{"compound": "In2AgBa6N", "space_group": "P2_1/c", "method": "DFT-r2SCAN", "magnetic moment at the In site [μ_B]": 0.36}
{"compound": "Ru2Ta2SbAs", "space_group": "Pm", "system": "Mössbauer hyperfine parameters of 121Sb", "method": "DFT-r2SCAN", "average Mössbauer isomer shift (IS) referenced to InSb [mm/s]": 3.14}